Computed values

Cs2TlAlCl6 (Fm-3m) (-0.75% biaxial strain in the (111) plane) was studied in hybrid DFT (HSE06), where its calculated Eg equals 4.82 eV.